Calculated properties

We ran r2SCAN + spin-orbit coupling on electrons in LaAgPb (P63mc) (remark: The undoped crystal's own electrons and holes change the coefficient by 10 μV/K or more up to 10²¹ per cm³ at 300 K, up to 10²¹ at 600 K and up to 10²¹ at 900 K, and the second set's often at heavier doping and lower temperature too. Those values hang on the overlap, and on giving electrons and holes the same relaxation time. r2SCAN can close a real gap) and found that its highest power factor over relaxation time (300 K) is 8.0 ×10¹⁰ W/(m K² s), its highest power factor over relaxation time (600 K) is 23 ×10¹⁰ W/(m K² s) and its highest power factor over relaxation time (900 K) is 31 ×10¹⁰ W/(m K² s).

We ran r²SCAN on ordered Mg$_{0.75}$Cd$_{0.25}$Se (P-43m) and found that its mean static permittivity is 7.3, its mean polar phonon is 35 meV and its mean phonon is 22 meV.